First-principles data

According to r²SCAN, Si₄N₅ (R3̄, #148) has a bulk modulus K of 201 GPa.
According to r²SCAN, LBO (LiB₃O₅) (Pna2₁, #33) has a bulk modulus K of 88 GPa.
At the r²SCAN+rVV10 level, Cs₃SbO₄ (Pnma, #62) shows a bulk modulus K of 31 GPa.
At the r²SCAN level, HfSc₂GeSe₆ (R3̄, #148) shows a bulk modulus K of 43 GPa.